Calculated properties

We ran r2SCAN with HSE06 band edges on Nb on Hf's site in Ca2HfO4 in Pbam and found that its number of unpaired electrons in the +1 charge state is 0.00, its number of unpaired electrons in the 0 charge state is 1 and its number of unpaired electrons in the -1 charge state is 2. We ran r2SCAN with HSE06 band edges on N on S's site in Ag2ZnSnS4 in I-42m and found that its number of unpaired electrons in the 0 charge state is 1 and its number of unpaired electrons in the -1 charge state is 0.00. We ran r2SCAN with HSE06 band edges on Mg on La's site in SrLaInO4 in Pca21 and found that its number of unpaired electrons in the +1 charge state is 0.00, its number of unpaired electrons in the 0 charge state is 1 and its number of unpaired electrons in the -1 charge state is 0.00. When N-site C in Sr₇GeN₆ in Pbcn (Wyckoff 8d, x = 0.04, y = 0.4, z = 0.36) is calculated with r2SCAN with HSE06 band edges, the number of unpaired electrons in the +1 charge state is 2, the number of unpaired electrons in the 0 charge state is 1 and the number of unpaired electrons in the -1 charge state is 0.00. When Ga-site Mn in Ga₄Sb₃As in I4̄2m is calculated with r2SCAN+rVV10 with HSE06 band edges, the number of unpaired electrons in the 0 charge state is 4 and the number of unpaired electrons in the -1 charge state is 5. When N on S's site in Dy2OS2 in Pnma (site 4c at 0.4 0.25 0.01) is calculated with r2SCAN with HSE06 band edges (remark: further charges may be stable), the number of unpaired electrons in the 0 charge state is 1 and the number of unpaired electrons in the -1 charge state is 0.00. When a F interstitial in PtF₄ (platinum tetrafluoride) in Fdd2 is calculated with r2SCAN with HSE06 band edges, the number of unpaired electrons in the +1 charge state is 0.00, the number of unpaired electrons in the 0 charge state is 1 and the number of unpaired electrons in the -1 charge state is 0.00. We ran r2SCAN with HSE06 band edges on O-site F in ordered inverse spinel magnesium orthotitanate (Wyckoff 8d, x = 0.03, y = 0.26, z = 0.75) (remark: further charges may be stable) and found that its number of unpaired electrons in the +1 charge state is 0.00 and its number of unpaired electrons in the 0 charge state is 1. When Mg-site Li in Ag₂MgSnS₄ in I4̄ is calculated with r2SCAN with HSE06 band edges, the number of unpaired electrons in the 0 charge state is 1 and the number of unpaired electrons in the -1 charge state is 0.00. When interstitial H in BaPd(SO4)2 in C2/m is calculated with r2SCAN with HSE06 band edges, the number of unpaired electrons in the +1 charge state is 0.00, the number of unpaired electrons in the 0 charge state is 1 and the number of unpaired electrons in the -1 charge state is 0.00. When Al on Ge's site in pyrochlore Y2Ge2O7 in Fd-3m is calculated with r2SCAN with HSE06 band edges (remark: further charges may be stable), the number of unpaired electrons in the +1 charge state is 0.00, the number of unpaired electrons in the 0 charge state is 1 and the number of unpaired electrons in the -1 charge state is 0.00. We ran r2SCAN with HSE06 band edges on an O interstitial in palmierite-type strontium orthophosphate (remark: further charges may be stable) and found that its number of unpaired electrons in the +2 charge state is 0.00, its number of unpaired electrons in the +1 charge state is 1, its number of unpaired electrons in the 0 charge state is 0.00 and its number of unpaired electrons in the -2 charge state is 0.00. We ran r2SCAN with HSE06 band edges on As-site N in Hf₂RhIrAs₂ in Pm (Wyck. 1b, frac. coords. 0.12 0.5 0.88) and found that its number of unpaired electrons in the 0 charge state is 0.00 and its number of unpaired electrons in the -1 charge state is 1. When Te-site Sb in 2H-tungsten telluride in P6₃/mmc is calculated with r2SCAN+rVV10 with HSE06 band edges, the number of unpaired electrons in the 0 charge state is 1 and the number of unpaired electrons in the -1 charge state is 0.00. We ran r2SCAN with HSE06 band edges on Ca vacancy in Ca2BiGaO6 in P21/c and found that its number of unpaired electrons in the +4 charge state is 0.00, its number of unpaired electrons in the +3 charge state is 1, its number of unpaired electrons in the +2 charge state is 0.00 and its number of unpaired electrons in the -2 charge state is 0.00. We ran r2SCAN with HSE06 band edges on an O vacancy in K₅Na₃Mo₄O₁₆ in P1 (Wyckoff site 1a, x = 0.76, y = 0.05, z = 0.67) (remark: further charges may be stable) and found that its number of unpaired electrons in the +2 charge state is 0.00, its number of unpaired electrons in the 0 charge state is 0.00 and its number of unpaired electrons in the -1 charge state is 1. We ran r2SCAN with HSE06 band edges on a Ba vacancy in PbCl2-type barium fluoride and found that its number of unpaired electrons in the +1 charge state is 1, its number of unpaired electrons in the 0 charge state is 0.00, its number of unpaired electrons in the -1 charge state is 1 and its number of unpaired electrons in the -2 charge state is 0.00. We ran r2SCAN with HSE06 band edges on O-site S in ZrP₂O₇ (zirconium diphosphate) in Pnnm (8h site at (0.2, 0.93, 0.27)) (remark: further charges may be stable; The perfect crystal gains by a distortion that a defect or a carrier set off in another calculation, so it is probably unstable at 0 K, and these numbers are for the undistorted form) and found that its number of unpaired electrons in the +2 charge state is 0.00, its number of unpaired electrons in the +1 charge state is 1 and its number of unpaired electrons in the 0 charge state is 0.00. We ran r2SCAN with HSE06 band edges on O-site N in BaDy₂PdO₅ in P4/mbm (Wyckoff site 8k, x = 0.36, y = 0.86, z = 0.26) and found that its number of unpaired electrons in the +1 charge state is 2, its number of unpaired electrons in the 0 charge state is 1 and its number of unpaired electrons in the -1 charge state is 0.00. We ran r2SCAN with HSE06 band edges on Al-site Cr in corundum (aluminum oxide) (remark: further charges may be stable) and found that its number of unpaired electrons in the +2 charge state is 1, its number of unpaired electrons in the +1 charge state is 2, its number of unpaired electrons in the 0 charge state is 3, its number of unpaired electrons in the -1 charge state is 4 and its number of unpaired electrons in the -2 charge state is 5. When Ga on Sn's site in SnS2 in Fd-3m is calculated with r2SCAN with HSE06 band edges, the number of unpaired electrons in the +1 charge state is 0.00, the number of unpaired electrons in the 0 charge state is 1 and the number of unpaired electrons in the -1 charge state is 0.00. We ran r2SCAN with HSE06 band edges on interstitial N in MgCN2 in R-3m and found that its number of unpaired electrons in the +1 charge state is 0.00, its number of unpaired electrons in the 0 charge state is 1, its number of unpaired electrons in the -1 charge state is 0.00 and its number of unpaired electrons in the -3 charge state is 0.00. We ran r2SCAN with HSE06 band edges on a Se interstitial in Zn₃BeSe₄ in I4̄2m and found that its number of unpaired electrons in the +2 charge state is 0.00, its number of unpaired electrons in the +1 charge state is 1, its number of unpaired electrons in the 0 charge state is 0.00 and its number of unpaired electrons in the -2 charge state is 0.00. When a vanadium vacancy in K₃VO₃S in P2₁/m is calculated with r2SCAN with HSE06 band edges (remark: further charges may be stable), the number of unpaired electrons in the +1 charge state is 0.00 and the number of unpaired electrons in the 0 charge state is 1.